{"compound": "Ga5Al3Se4S4", "space_group": "P3m1, No. 156", "method": "r2SCAN+D3(BJ)", "lattice constant a [Å]": 3.661, "lattice constant c [Å]": 31.84}
{"compound": "Ru2Si", "space_group": "Pnma, No. 62", "method": "PET-OMat-S (machine-learned potential)", "volume [Å³ per atom]": 13}
{"compound": "V3Te", "space_group": "Pm-3n, No. 223", "system": "Se_Te, 1 out of 8", "method": "MS-B86bl", "density of states within about 0.4 eV of the Fermi level [states/eV per atom]": 0.620}
{"compound": "Mg2Cd2STe3", "space_group": "Cm, No. 8", "system": "(010) surface, film thickness 4.4 Å", "method": "DFT-PBEsol", "calculated band gap [eV]": 2.5}
{"compound": "Ca2Pd6Si", "space_group": "R-3m, No. 166", "system": "(0001) surface, film thickness 5.0 Å", "method": "HISS", "calculated band gap [eV]": 0.0}
{"compound": "Pb4SnSSe4", "space_group": "C2/m, No. 12", "system": "(010) surface, film thickness 8.5 Å", "method": "DFT-HSE06", "electron affinity [eV]": 3.3}
{"compound": "HfGa7", "space_group": "Fm-3m, No. 225", "system": "Sn_Ga (next to 12 Ga), 1 out of 28", "method": "DFT-HSE06", "remark": "doubtful: it includes the strain energy of another functional's geometry", "substitution energy [eV]": 0.6}
{"compound": "L12 Pt3Sn", "space_group": "Pm-3m, No. 221", "system": "Au_Sn, 1 out of 8", "method": "DFT-r2SCAN", "substitution energy [eV]": 1.8}
{"compound": "In7Te", "space_group": "Fm-3m, No. 225", "system": "neutral In_Te, Te-rich environment, 32 atoms per supercell", "method": "r2SCAN+SOC", "remark": "doubtful: it includes the strain energy of another functional's geometry", "formation energy [eV]": 0.3}
{"compound": "Ba3ZrCr2O9", "space_group": "P-3m1", "system": "neutral Ba vacancy (site 2 of 2), 30-atom cell", "method": "DFT-r2SCAN", "mean outward shift of the defect site's first shell of neighbours [Å]": 0.019, "largest shift of a host atom [Å]": 0.300}
{"compound": "MgYAu2", "space_group": "Fm-3m, No. 225", "method": "rVV10", "density of states within about 0.4 eV of the Fermi level [states/eV per atom]": 0.544}
{"compound": "Y3Zr3TaN8", "space_group": "R-3m, No. 166", "system": "neutral Y_i, 60-atom supercell, referenced to the pure elements", "method": "optB88-vdW", "remark": "doubtful: it includes the strain energy of another functional's geometry", "formation energy [eV]": -3.8}